First-principles data

Q: What does r2SCAN+rVV10 on rescaled r2SCAN geometries give for S trapped at a vacancy of Si in TiSi [Pnma] (S next to 7 Ti and 2 Si) (remark: not checked against measurements)?
A: The interstitial S–vacancy binding energy without zero-point correction (positive = attractive) is 5.65 eV and the trapping energy of interstitial sulfur at the vacancy (positive if trapping is favourable, including r2SCAN zero-point energy) is 5.67 eV.

Task: estimate the PBEsol on rescaled r2SCAN geometries result for S bound to the Mo vacancy in cubic trimolybdenum silicide [Pm-3n] (sulfur with 6 Mo and 3 Si in its coordination shell) (remark: not checked against measurements).
Answer: interstitial S–vacancy binding energy without zero-point correction (positive = attractive) 5.99 eV and trapping energy of interstitial sulfur at the vacancy (positive if trapping is favourable, including r2SCAN zero-point energy) 6.02 eV